crystal & symmetry & functional & remark & result \\
\hline
Ba$_{8}$PtHf$_{7}$O$_{24}$(10$\bar{1}$3) & P$\bar{3}$m1 & r2SCAN+rVV10 & may be polar & specific surface energy 1.44 J m⁻² \\
LiAu$_{4}$ & I4/m & DFT-PBEsol & - & enthalpy of formation -0.26 eV atom⁻¹ \\
Sr4Au2BiAs & P4/mmm & r2SCAN+rVV10 & - & enthalpy of formation -1.03 eV atom⁻¹ \\
VRu2Rh8Ir & Pmm2 & DFT-r2SCAN & - & principal plasma energy ratio ħω_p,mid/ħω_p,max 0.71; total solar absorptance of a smooth, flat surface 24 %; T$_{vis}$ (daylight, 10 nm thick film) 8 %; localised surface plasmon Q factor (−ε$_{1}$/ε$_{2}$) for 633 nm light 0.50; 633 nm reflectivity 74 %; reflectance difference between polarizations at 633 nm 4 points \\
Zr$_{3}$Ti$_{2}$Rh$_{3}$ & P6$_{3}$/mcm & DFT-r2SCAN & - & bulk modulus 154 GPa \\
V$_{3}$Cr$_{3}$GeSi & Ia$\bar{3}$ & r2SCAN, at 300 K with vibrations & - & r2SCAN volume at 300 K including vibrational effects 12.27 Å3/atom \\
Cu2Ti2O5 & C2/m & r2SCAN+U & - & enthalpy of formation -2.37 eV atom⁻¹ \\
Ni3MoO6 & R3 & r2SCAN+U & - & ρ 5.96 g cm⁻³; decomposition energy (negative if stable) 66 meV/atom \\
Sr$_{2}$TiVO$_{6}$ & I4/mmm & r2SCAN+U & - & computed direct gap E$_{g}$^dir 0.55 eV \\
Cu$_{9}$Cd$_{3}$O$_{16}$ & P$\bar{4}$ & r2SCAN+U with the gap of HSE06, with independent particles & - & Im(ñ) of the film at 365 nm 1.64; n (film, λ = 365 nm) 3.76 \\
LiHfPtGa & F$\bar{4}$3m & DFT-HSE06 & - & magnetization M 0.00 μB/atom \\
Ho$_{3}$O$_{3}$(AsO$_{4}$) & C2/m & DFT-r2SCAN & - & modulus of elasticity in shear 53 GPa; modulus of elasticity in tension 140 GPa \\